First-principles data

When CSnPb₂ in #31 is calculated with DFT (r2SCAN), the average Sn nearest-neighbor distance is 2.151 Å.